Task: estimate the DFT-HSE06 result for interstitial Cl in rutile MgF2 (P42/mnm) (remark: the guest may have taken a host atom's site).
Answer: nearest-neighbour Cl–F distance, charge state +3 1.75 angstrom and nearest-neighbour Cl–F distance, charge state +2 1.76 angstrom

Q: What does r2SCAN+rVV10 give for the reaction MoCp2H2 → C10H11Mo* + H* (by C-H scission; MoCp2H2 = bis(cyclopentadienyl)dihydridomolybdenum) at a full inhibitor layer of butanethiol (bound by BuSH → C4H9* + S* + ½ H2; 2.7 per nm²) on clean tungsten (110) surface (surface cell area 1.48 nm²) (remark: not checked against measurements; the inhibitors move aside, over an unknown barrier; the top may be a constrained point on the way into the layer)?
A: The ETS relative to the separated reactants is 0.37 eV.

Q: What does DFT-r2SCAN give for an In atom (bonded to 7 O at 2.12 to 2.52 Å) in amorphous In-Ga-Zn oxide (In:Ga:Zn = 1:1:2) (defect-free, quenched sample 5) (remark: such values missed their lab check, which had only other elements; a learned potential made the glass)?
A: The quadrupole coupling constant C_Q of ¹¹⁵In is -115 MHz and the EFG asymmetry parameter η is 0.67.

Task: estimate the r2SCAN+rVV10//rev-vdW-DF2 result for CH2CHCH2* dissociation to CH2CCH2* + H* at the (111) surface of molybdenum (remark: the same calculation in rev-vdW-DF2 missed its lab check).
Answer: intrinsic activation energy of the surface step, from the adsorbed reactant 0.80 eV